Calculated properties

At the DFT (r2SCAN) level, Ca2SF2 (I4/mmm) shows an energy of formation of -3.43 eV per atom.
At the r2SCAN+D3(BJ) level, ordered Hf0.25Zr0.75C (Cmmm) shows an energy of formation of -1.10 eV per atom.
At the DFT (LDA) level, Ca2AuIn (P4/mmm) shows an energy of formation of -0.69 eV per atom.
According to r2SCAN+rVV10, TeSeO4 (Pmc21) has an energy of formation of -0.97 eV per atom.